Simulation summary

LDA gives a (0 1 0)-oriented ZrSrSe3 surface (Pnma) (7.9 Å film) (remark: doubtful: it includes the strain energy of another functional's geometry) a surface energy per unit area of 0.7 J/m².

AM05 gives a (0 1 0)-oriented InAuPt2La3Mg2 surface (Amm2) (13.2 Å film) (remark: doubtful: it includes the strain energy of another functional's geometry) a surface energy per unit area of 1.3 J/m².